[DFT-r2SCAN] VNaTeO5 (space group P2_1/c, No. 14): average Bader volume of Na = 8.9 Å³, average Bader volume of V = 7.6 Å³, average Bader volume of Te = 15.6 Å³, average Bader volume of O = 15.7 Å³
[DFT-r2SCAN] Hf5Si3N (space group P6_3/mcm, No. 193): average Bader volume of Hf = 13.7 Å³, average Bader volume of Si = 21.7 Å³, average Bader volume of N = 11.6 Å³
[DFT-r2SCAN] BaMg2AuGe (space group I4mm): average Bader volume of Ba = 27.6 Å³, average Bader volume of Mg = 8.0 Å³, average Bader volume of Au = 41.3 Å³, average Bader volume of Ge = 39.7 Å³
[r2SCAN+rVV10] C17H12F12N12 (space group I-4, No. 82): average Bader volume of C = 7.2 Å³, average Bader volume of H = 5.6 Å³, average Bader volume of N = 12.8 Å³, average Bader volume of F = 15.5 Å³
[DFT-r2SCAN] Ag2GeS3 (space group Cc, No. 9): average Bader volume of Ag = 21.8 Å³, average Bader volume of Ge = 13.5 Å³, average Bader volume of S = 25.4 Å³
[DFT-r2SCAN] InBi2S4 (space group Pbam, No. 55): average Bader volume of Bi = 25.0 Å³, average Bader volume of In = 15.4 Å³, average Bader volume of S = 26.9 Å³
[DFT-r2SCAN] AlTiZr (space group Cmcm, No. 63): average Bader volume of Zr = 18.5 Å³, average Bader volume of Ti = 15.1 Å³, average Bader volume of Al = 22.3 Å³
[DFT-r2SCAN] CaHfS3 (space group Pnma): average Bader volume of Ca = 13.5 Å³, average Bader volume of Hf = 12.2 Å³, average Bader volume of S = 27.9 Å³
[DFT-r2SCAN] In3NaS5 (space group Pbam, No. 55): average Bader volume of Na = 9.3 Å³, average Bader volume of In = 15.4 Å³, average Bader volume of S = 27.6 Å³
[DFT-r2SCAN] Co2Mn (space group I4/mmm, No. 139): average Bader volume of Mn = 11.1 Å³, average Bader volume of Co = 12.1 Å³
[DFT-r2SCAN] CoMg4 (space group Ibam, No. 72): average Bader volume of Mg = 14.1 Å³, average Bader volume of Co = 40.8 Å³
[DFT-r2SCAN] Sn4Cu4Tm3 (space group Immm, No. 71): average Bader volume of Tm = 16.6 Å³, average Bader volume of Cu = 16.0 Å³, average Bader volume of Sn = 26.4 Å³
[DFT-r2SCAN] In7Ag5Ca (space group Imm2, No. 44): average Bader volume of Ca = 16.0 Å³, average Bader volume of Ag = 20.5 Å³, average Bader volume of In = 23.6 Å³
[DFT-r2SCAN] ZrHfCSb (space group P-3m1, No. 164): average Bader volume of Hf = 13.5 Å³, average Bader volume of Zr = 13.8 Å³, average Bader volume of C = 15.2 Å³, average Bader volume of Sb = 28.3 Å³
[r2SCAN+U] NpMnRa2O6 (space group Fm-3m, No. 225): average Bader volume of Ra = 25.3 Å³, average Bader volume of Mn = 9.5 Å³, average Bader volume of Np = 13.6 Å³, average Bader volume of O = 13.6 Å³
[DFT-r2SCAN] Zn2Au4La (space group I4/mmm, No. 139): average Bader volume of La = 19.8 Å³, average Bader volume of Au = 21.7 Å³, average Bader volume of Zn = 13.2 Å³